Computed values

We ran DFT (LDA) on rhombohedral CuNiAl₁₂ (No. 148) (-1.5% strain applied along the [112̄0] axis) and found that its mean density of states in a window of roughly ±0.4 eV centred on EF is 0.394 states/eV per atom.
When orthorhombic Ca₂Ti₂O₅ (No. 47) is calculated with DFT-r2SCAN, the mass density is 3.742 g/cm3, the mean nearest-neighbour (NN) spacing is 2.070 angstrom, the length of lattice vector a is 3.753 angstrom, the b is 3.894 angstrom, the c-axis length is 7.770 angstrom and the average Ca-site bond length (10 nearest neighbors) is 2.699 angstrom.
We ran DFT-PBEsol on trigonal Ga₄Al₄N₅As₃ (No. 156) and found that its V/N is 14.5 Å3/atom.
We ran rVV10 on C6H9N3S2 (P21) and found that its V/N is 11.6 Å3/atom.
We ran rev-vdW-DF2 on rhombohedral Hf₃Se₅Te (No. 146) and found that its V/N is 25.9 Å3/atom.
We ran HSE06+D3(BJ) on monoclinic As₈SeS₅Te₆ (No. 6) and found that its computed band gap Eg is 0.74 eV.
We ran SevenNet-l3i5 (machine-learned potential) on Cu4Hg2SiGeS8 (Amm2) (remark: without LO-TO splitting) and found that its highest-frequency Γ mode without LO–TO splitting is 477 1/cm.
We ran HSE06+D3 on C6H11NO5 (P1) (at 1 GPa) and found that its computed minimum direct energy gap is 6.711 eV.